Computed values

compound  symmetry  case  functional  Seebeck coefficient at 300 K (doping 1e+18 per cm³) [μV/K]  Seebeck coefficient at 300 K (doping 1e+19 per cm³) [μV/K]  Seebeck coefficient at 300 K (doping 1e+20 per cm³) [μV/K]  Seebeck coefficient at 300 K (doping 1e+21 per cm³) [μV/K]
ordered CaSe0.2S0.8  C2/m  CB electrons  HSE06+SOC  -494  -298  -123  -34